Ba₃Li₄As₄ (space group #71); DFT (r2SCAN); closest As–As contact distance 2.48 Å; first-neighbor distance r(Li–As) 2.79 Å; first-neighbor distance r(Li–Ba) 3.31 Å; first-neighbor distance r(Ba–As) 3.34 Å
NbSr₃O₆ (space group #14); DFT (r2SCAN); first-neighbor distance r(Nb–O) 1.98 Å; first-neighbor distance r(Sr–O) 2.43 Å
VNa₃OS₃ (space group #36); DFT (r2SCAN); first-neighbor distance r(V–O) 1.65 Å; first-neighbor distance r(V–S) 2.17 Å; first-neighbor distance r(Na–O) 2.30 Å
BiCa₄PO (space group #107); DFT (r2SCAN); first-neighbor distance r(Ca–O) 2.29 Å; first-neighbor distance r(Ca–P) 2.89 Å; first-neighbor distance r(Ca–Bi) 3.20 Å
Nb₂La₃N₆ (space group #139); DFT (r2SCAN); first-neighbor distance r(Nb–N) 1.94 Å; first-neighbor distance r(La–N) 2.46 Å
beta-UCdO₄; DFT (r2SCAN); first-neighbor distance r(U–O) 1.94 Å; first-neighbor distance r(Cd–O) 2.26 Å
UB₂O₆ (space group #15); r²SCAN+rVV10; first-neighbor distance r(B–O) 1.33 Å; first-neighbor distance r(U–O) 1.77 Å
Ti₂Dy₂O₇ (space group #227); DFT (r2SCAN); first-neighbor distance r(Ti–O) 1.96 Å; first-neighbor distance r(Dy–O) 2.18 Å
high-temperature YB₃H₁₂; DFT (r2SCAN); first-neighbor distance r(B–H) 1.22 Å; first-neighbor distance r(Y–H) 2.31 Å
coesite (SiO2) (space group C2/c); DFT (r2SCAN); first-neighbor distance r(Si–O) 1.60 Å
Rh₄GaLiO₈ (space group #216); DFT (r2SCAN); first-neighbor distance r(Ga–O) 1.90 Å; first-neighbor distance r(Li–O) 2.00 Å; first-neighbor distance r(Rh–O) 2.01 Å
Ruddlesden-Popper Al₂La₂SrO₇; DFT (r2SCAN); first-neighbor distance r(Al–O) 1.84 Å; first-neighbor distance r(La–O) 2.45 Å; first-neighbor distance r(Sr–O) 2.65 Å
TaCu₂LaBa₂O₈ (space group #123); DFT (r2SCAN); first-neighbor distance r(Ta–O) 1.96 Å; first-neighbor distance r(Cu–O) 1.99 Å; first-neighbor distance r(La–O) 2.53 Å; first-neighbor distance r(Ba–O) 2.83 Å
CaSr₂AsN (space group #74); r²SCAN+rVV10; first-neighbor distance r(Ca–N) 2.40 Å; first-neighbor distance r(Sr–N) 2.56 Å; first-neighbor distance r(Ca–As) 3.01 Å
BeSO₄ (space group #82); DFT (r2SCAN); first-neighbor distance r(S–O) 1.47 Å; first-neighbor distance r(Be–O) 1.62 Å
NiTaTe₂ (space group #53); r²SCAN+rVV10; closest Ni–Ni contact distance 2.48 Å; first-neighbor distance r(Ni–Te) 2.55 Å; first-neighbor distance r(Ni–Ta) 2.64 Å
Sr2La2MgTi3O12 (space group P1); DFT (r2SCAN); first-neighbor distance r(Ti–O) 1.89 Å; first-neighbor distance r(Mg–O) 2.04 Å; first-neighbor distance r(La–O) 2.41 Å; first-neighbor distance r(Sr–O) 2.50 Å
In₇PtGeO₈ (space group #216); DFT (r2SCAN); first-neighbor distance r(Ge–O) 1.77 Å; first-neighbor distance r(In–O) 2.17 Å; first-neighbor distance r(Pt–In) 2.60 Å
Co₂Ca₄BaN₄ (space group #130); DFT (r2SCAN); first-neighbor distance r(Co–N) 1.79 Å; first-neighbor distance r(Ca–N) 2.42 Å; first-neighbor distance r(Ba–N) 2.91 Å
HfC₂N₄ (space group #60); DFT (r2SCAN); first-neighbor distance r(C–N) 1.19 Å; first-neighbor distance r(Hf–N) 2.09 Å
BiMn₂O₆As (space group #62); r²SCAN+U; first-neighbor distance r(As–O) 1.68 Å; first-neighbor distance r(Mn–O) 2.09 Å; first-neighbor distance r(Bi–O) 2.19 Å
spinel CrFeZnO₄ (space group #74); r²SCAN+U; first-neighbor distance r(Zn–O) 1.96 Å; first-neighbor distance r(Cr–O) 1.99 Å; first-neighbor distance r(Fe–O) 2.02 Å
CuAu-ordered CuInTe2 (space group P-4m2); r²SCAN+rVV10; first-neighbor distance r(Cu–Te) 2.57 Å; first-neighbor distance r(In–Te) 2.81 Å
Fe2AsP3 (space group Pm); DFT (r2SCAN); first-neighbor distance r(Fe–P) 2.21 Å; first-neighbor distance r(As–P) 2.32 Å
IrBiO₄ (space group #15); DFT (r2SCAN); first-neighbor distance r(Ir–O) 1.94 Å; first-neighbor distance r(Bi–O) 2.16 Å
CoSrF₆ (space group #12); r²SCAN+U; first-neighbor distance r(Co–F) 1.78 Å; first-neighbor distance r(Sr–F) 2.65 Å
Ca2MnTaO6 (space group P21/m); r²SCAN+U; first-neighbor distance r(Mn–O) 1.95 Å; first-neighbor distance r(Ta–O) 1.96 Å; first-neighbor distance r(Ca–O) 2.33 Å
GeV₄Te₈ (space group #216); r²SCAN+rVV10; first-neighbor distance r(Ge–Te) 2.67 Å; first-neighbor distance r(V–Te) 2.67 Å
MgMnF6 (space group R-3); r²SCAN+U; first-neighbor distance r(Mn–F) 1.81 Å; first-neighbor distance r(Mg–F) 1.98 Å
MnMgTe₂ (space group #115); r²SCAN+rVV10; first-neighbor distance r(Mn–Te) 2.73 Å; first-neighbor distance r(Mg–Te) 2.78 Å
ZrTe3 (space group P21/m); r²SCAN+rVV10; closest Te–Te contact distance 2.82 Å; first-neighbor distance r(Zr–Te) 2.95 Å
AlTaP₂O₁₂S (space group #9); DFT (r2SCAN); first-neighbor distance r(S–O) 1.45 Å; first-neighbor distance r(P–O) 1.49 Å; first-neighbor distance r(Al–O) 1.84 Å; first-neighbor distance r(Ta–O) 1.89 Å